First-principles data

r2SCAN meta-GGA gives Al-site Sn at the [1-10] symmetric tilt Σ3 (111) grain boundary in CsCl-type NiAl (solute concentration at the boundary of 1 atom/0.57 nm²) (remark: not checked against measurements) a segregation energy at the most stable site, relative to a substitutional site in bulk NiAl (negative = favorable segregation) of -0.90 eV.
RPBE gives Cu substituting for Ni at the coincidence interface of NiAl(110) with Si-terminated 3C-SiC(111) (A = 1.16 nm² per solute, coincidence lattice of 10:14 surface meshes, azimuthal rotation 10.9°, SiC strained by 1.4% and -0.6%) (remark: not checked against measurements; an idealized interface, with no sites tried inside the SiC) a segregation energy at the most stable site, relative to a substitutional site in bulk NiAl (negative = favorable segregation) of -0.24 eV.